PdSnBiSb in Pm / PBEsol / mean distance d_avg of the 4 nearest atoms from the Pd site 2.642 Å